Calculated properties

| Formula | Space group | Case | Theory | Result |
|---|---|---|---|---|
| MoSTe | Cm | sheet, 2 layers | DFT-LDA | directionally averaged hole effective mass (harmonic mean) 2.099 m_0 |
| ordered GaP$_{0.2}$As$_{0.4}$Sb$_{0.4}$(11$\bar{2}$0) slab | R3m, rhombohedral | 6.2 Å film | HSE03 | valence band maximum below the vacuum level 5.23 eV |